Calculated properties

When the (010) facet of CoFe (space group Cmme, #67) (d$_{slab}$ = 7.9 Å) is calculated with PBE, the density of electronic states g(E) within roughly 0.2 eV on either side of the Fermi level is 1.155 states/eV per atom, the spin polarisation near the Fermi level is -65.59 % and the largest on-site spin moment is 2.635 μB.

We ran PBEsol on the (11-20) surface of RuCuAl4 (space group R-3m) (8.2 Å film) and found that its density of electronic states g(E) within roughly 0.2 eV on either side of the Fermi level is 0.477 states/eV per atom.

When a (001) film of CuAl4 (about 12 Å thick ({311} on the underlying cubic axes), with In for the outermost Al) is calculated with PBE, the density of electronic states g(E) within roughly 0.2 eV on either side of the Fermi level is 0.461 states/eV per atom.

When the (100) facet of Ni$_{2}$InSb (space group Pmn2$_{1}$, #31) (d$_{slab}$ = 7.6 Å) is calculated with PBEsol, the density of electronic states g(E) within roughly 0.2 eV on either side of the Fermi level is 0.493 states/eV per atom.

When the (100) surface of epsilon-Ti2N (space group P42/mnm) (9.9 Å film) is calculated with WC, the density of electronic states g(E) within roughly 0.2 eV on either side of the Fermi level is 1.073 states/eV per atom.

We ran PBE on the (11$\bar{2}$0) facet of AuCu$_{2}$ (space group P$\bar{3}$m1, #164) (d$_{slab}$ = 6.8 Å) and found that its density of electronic states g(E) within roughly 0.2 eV on either side of the Fermi level is 0.291 states/eV per atom.

When the (110) surface of Ti2GaAl (space group P4/mmm) (6.0 Å film) is calculated with PBE, the density of electronic states g(E) within roughly 0.2 eV on either side of the Fermi level is 1.252 states/eV per atom.

We ran LDA on a two-dimensional structure of ZrMoSe$_{2}$Te$_{2}$ (space group Cm, #8) (1-layer-thick film) and found that its density of electronic states g(E) within roughly 0.2 eV on either side of the Fermi level is 0.447 states/eV per atom.

We ran LDA on the (110) facet of FeCoNi$_{2}$ (space group Pmmm, #47) (d$_{slab}$ = 8.0 Å) and found that its density of electronic states g(E) within roughly 0.2 eV on either side of the Fermi level is 0.970 states/eV per atom, its spin polarisation near the Fermi level is -61.88 % and its largest on-site spin moment is 2.726 μB.

When W$_{2}$Mo (space group I4/mmm, #139) is calculated with BLYP, the density of electronic states g(E) within roughly 0.2 eV on either side of the Fermi level is 0.536 states/eV per atom.

When the (001) facet of Na$_{2}$LiNi$_{3}$O$_{6}$ (space group P$\bar{1}$, #2) (d$_{slab}$ = 18.6 Å) is calculated with PBEsol (remark: doubtful), the density of electronic states g(E) within roughly 0.2 eV on either side of the Fermi level is 0.220 states/eV per atom and the spin polarisation near the Fermi level is 94.42 %.

We ran r²SCAN on the (110) facet of fcc Pt (d$_{slab}$ = 12.5 Å) and found that its density of electronic states g(E) within roughly 0.2 eV on either side of the Fermi level is 1.700 states/eV per atom.